ordered Hf₀.₈Ti₀.₂N (space group I4/m, tetragonal), (110) surface, thickness t = 5.0 Å by r²SCAN+D3(BJ) -> density of states within about 0.2 eV of the Fermi energy 0.435 states/eV per atom
Fe2CoNi4 (space group I4/mmm), (110) surface, 5.2 Å film by r2SCAN -> density of states within about 0.2 eV of the Fermi energy 0.926 states/eV per atom, spin polarization around the Fermi energy -68.67 %, largest single-site spin moment (m_max) 3.269 Bohr magnetons
Ag-Zn-Sn compound Ag₂Zn₂Sn (space group P4/mbm, tetragonal) by HSE06 -> density of states within about 0.2 eV of the Fermi energy 0.304 states/eV per atom
Sc-Pt-In compound Sc₂Pt₂In (space group P4/mbm, tetragonal), (100) surface, thickness t = 11.3 Å by HSE06 (remark: doubtful) -> density of states within about 0.2 eV of the Fermi energy 0.344 states/eV per atom
ZrTiB4 (space group P6/mmm), (11-20) surface, 9.3 Å film by GAM -> density of states within about 0.2 eV of the Fermi energy 0.455 states/eV per atom
RuPdAs (ruthenium palladium arsenide) (space group F4̄3m, cubic) by GAM -> density of states within about 0.2 eV of the Fermi energy 0.509 states/eV per atom, mean carrier speed at the Fermi energy 5.596 10⁵ m/s
Mg-Ga-Al compound Mg₅Ga₄Al₄ (space group I4/m, tetragonal), (110) surface, thickness t = 7.7 Å by BEEF-vdW (remark: doubtful) -> density of states within about 0.2 eV of the Fermi energy 0.373 states/eV per atom
Pd-Au-In compound PdAu₄In, (100)-oriented film, thickness: approx. 9 Å, indexing: ordered cell, substitution: Ni for outermost Au by PBEsol (remark: doubtful) -> density of states within about 0.2 eV of the Fermi energy 1.024 states/eV per atom
La-Pd-Ga compound LaPd₂Ga (space group R3̄m, rhombohedral), (101̄0) surface, thickness t = 7.6 Å by PBEsol -> density of states within about 0.2 eV of the Fermi energy 0.633 states/eV per atom
Au3CuIn2Sn6 (space group P-3m1), (10-10) surface, 11.4 Å film by r²SCAN+D3(BJ) -> density of states within about 0.2 eV of the Fermi energy 0.383 states/eV per atom
Ta-Mo compound Ta₆Mo (space group I4/mmm, tetragonal), (101) surface, thickness t = 9.6 Å by r²SCAN+SOC -> density of states within about 0.2 eV of the Fermi energy 0.873 states/eV per atom
YCu₄As₂ (yttrium copper arsenide) (space group P4₂/mnm, tetragonal), (100) surface, thickness t = 11.0 Å by r2SCAN -> density of states within about 0.2 eV of the Fermi energy 0.233 states/eV per atom